DFT results

At the HISS level, Ti5NbC6 (P-3m1, trigonal) shows an average DOS within approximately ±0.4 eV of the Fermi level of 0.133 states/eV per atom.